First-principles data

We ran rev-vdW-DF2 on A15 Mo3Al and found that its shortest Al-Mo distance is 2.766 Å and its shortest Mo-Mo distance is 2.474 Å.
When Al at the symmetric Σ9 (114)[1-10] tilt GB in Mo (bcc) (substitutional solute on the Mo site, 2.37 atoms nm⁻²) is calculated with r²SCAN, the shortest Al-Mo distance is 2.58 Å, the Bader charge of the Al solute is 1.12 e and the expansion normal to the boundary, relative to the clean one is -0.08 Å.